Computed values

At the r2SCAN shifted to the HSE06 gap level, monoclinic Ag$_2$Al$_2$SeS$_3$ (C2, no. 5) shows a direct absorption onset at α = 1 μm⁻¹ of 3.09 eV, a calculated optical absorption onset relative to E$_g$ of 0.18 eV, a direct absorption onset at α = 10 μm⁻¹ of 4.34 eV, a direct optical absorption coefficient α at λ = 589 nm of 0.00 per μm and a photovoltaic efficiency limit of a 0.5 μm film from direct optical transitions of 4.0 %.
According to r2SCAN+rVV10 shifted to the HSE06 gap, Ba2AlAsSe5 (Pnma) has a direct absorption onset at α = 1 μm⁻¹ of 3.11 eV, a calculated optical absorption onset relative to E$_g$ of 0.21 eV, a direct absorption onset at α = 10 μm⁻¹ of 3.29 eV, a direct optical absorption coefficient α at λ = 589 nm of 0.00 per μm and a photovoltaic efficiency limit of a 0.5 μm film from direct optical transitions of 3.5 %.
At the r2SCAN shifted to the HSE06 gap level, trigonal CaPbTeO$_6$ (P312, no. 149) shows a direct absorption onset at α = 1 μm⁻¹ of 3.77 eV, a calculated optical absorption onset relative to E$_g$ of 0.40 eV, a direct absorption onset at α = 10 μm⁻¹ of 4.51 eV, a direct optical absorption coefficient α at λ = 589 nm of 0.00 per μm and a photovoltaic efficiency limit of a 0.5 μm film from direct optical transitions of 0.5 %.
According to r2SCAN+rVV10 shifted to the HSE06 gap, triclinic C$_{16}$H$_{15}$NOS (P1, no. 1) has a direct absorption onset at α = 1 μm⁻¹ of 3.06 eV, a calculated optical absorption onset relative to E$_g$ of 0.20 eV, a direct absorption onset at α = 10 μm⁻¹ of 3.31 eV, a direct optical absorption coefficient α at λ = 589 nm of 0.00 per μm and a photovoltaic efficiency limit of a 0.5 μm film from direct optical transitions of 3.4 %.
According to r2SCAN shifted to the HSE06 gap, leonardsenite (MgAlF$_5$·2H$_2$O) has a direct absorption onset at α = 1 μm⁻¹ of 8.44 eV, a calculated optical absorption onset relative to E$_g$ of 0.21 eV, a direct absorption onset at α = 10 μm⁻¹ of 10.14 eV, a direct optical absorption coefficient α at λ = 589 nm of 0.00 per μm and a photovoltaic efficiency limit of a 0.5 μm film from direct optical transitions of 0.0 %.
At the r2SCAN+rVV10 shifted to the HSE06 gap level, NpCl4 (I41/amd) shows a direct absorption onset at α = 1 μm⁻¹ of 2.81 eV, a calculated optical absorption onset relative to E$_g$ of 0.21 eV, a direct absorption onset at α = 10 μm⁻¹ of 3.17 eV, a direct optical absorption coefficient α at λ = 589 nm of 0.00 per μm and a photovoltaic efficiency limit of a 0.5 μm film from direct optical transitions of 6.4 %.
At the r2SCAN shifted to the HSE06 gap level, trigonal La$_2$TeO$_6$ (lanthanum orthotellurate) (P321, no. 150) shows a direct absorption onset at α = 1 μm⁻¹ of 5.35 eV, a calculated optical absorption onset relative to E$_g$ of 0.62 eV, a direct absorption onset at α = 10 μm⁻¹ of 5.85 eV, a direct optical absorption coefficient α at λ = 589 nm of 0.00 per μm and a photovoltaic efficiency limit of a 0.5 μm film from direct optical transitions of 0.0 %.
According to r2SCAN+U shifted to the HSE06 gap, rhombohedral NaLi$_2$CrF$_6$ (R3, no. 146) has a direct absorption onset at α = 1 μm⁻¹ of 6.10 eV, a calculated optical absorption onset relative to E$_g$ of 0.08 eV, a direct absorption onset at α = 10 μm⁻¹ of 8.53 eV, a direct optical absorption coefficient α at λ = 589 nm of 0.00 per μm and a photovoltaic efficiency limit of a 0.5 μm film from direct optical transitions of 0.0 %.